r2SCAN+rVV10 gives an antiparallel bilayer of Bi2Te3 with its upper layer shifted 5/12 of the cell's long diagonal from AbCaB BaCbA stacking (sites lettered from the bottom, anions in capitals, AbCaB CbAcB is at 1/3) (remark: not checked against measurements) an energy relative to AbCaB CbAcB stacking of 17.02 meV per unit cell, a vdW gap d_vdW (atomic plane to atomic plane) of 3.184 Å and a potential step ΔV (upper minus lower vacuum) of 29.3 mV. optB86b-vdW gives an antiparallel bilayer of Bi2Se3 midway between AbCaB CbAcB and AbCaB AcBaC stacking (anion positions in capital letters, lowest atomic plane first) (remark: not checked against measurements; sensitive to the choice of valence shells) an energy relative to AbCaB CbAcB stacking of 29.01 meV per unit cell and a vdW gap d_vdW (atomic plane to atomic plane) of 2.902 Å.